First-principles data

| formula | space group | functional | calculated band gap [eV] |
|---|---|---|---|
| Au2SiSe3 | Cmc21 | GGA-PBEsol | 0.78 |